Computed values

Cd2Nb2O7 (space group Ima2) by GGA-PBEsol → density 6.21 g/cm³, energy above competing phases 12 meV/atom; vs experimental value: Cd2Nb2O7 (cubic, Fd-3m): density 6.28 g/cm³ (298 K)
Hf7N8Rb (space group P-6m2) by r²SCAN → density 11.91 g/cm³, energy above competing phases 28 meV/atom, cohesive energy 6.98 eV/atom, states at Fermi level 0.15 per eV per atom